First-principles data

ScAuAgGa (F-43m, no. 216) | r2SCAN+SOC | theoretical E_gap: 0.00 eV